Simulation summary

Formula	Space group	Functional	n(Tl 6s) per atom summed over filled states	Tl 6s-band center vs. VBM (occupied states) [eV]	n(Tl 6p) per atom summed over filled states	n(Zr 4d) per atom summed over filled states	n(S 3p) per atom summed over filled states	S 3p-band center vs. VBM (occupied states) [eV]
Tl4ZrS4	P-1	r²SCAN+rVV10	1.8	-4.16	1.1	2.5	4.6	-2.07